First-principles data

Calculations on dissolved Mg in Mo3Al in Pm-3n (rich limits set by the pure elements or spontaneous vacancies, ignoring other compounds) with optB86b-vdW on r2SCAN geometries (remark: the same calculation in r2SCAN missed its lab check; this route is in doubt) yield an equilibrium activation energy of diffusion by Mo vacancies, from its most stable site (Mo-rich) of 6.76 eV and an equilibrium activation energy of diffusion by Mo vacancies, from its most stable site (Al-rich) of 5.53 eV.
Calculations on dissolved Sc in MoSi2 in I4/mmm (rich limits set by the pure elements or spontaneous vacancies, ignoring other compounds) with RPBE on r2SCAN geometries (remark: the same calculation in r2SCAN missed its lab check; may not be converged with the cell's size; this route is in doubt) yield an equilibrium activation energy of diffusion by Mo vacancies, from its most stable site (Mo-rich) of 10.40 eV and an equilibrium activation energy of diffusion by Mo vacancies, from its most stable site (Si-rich) of 7.82 eV.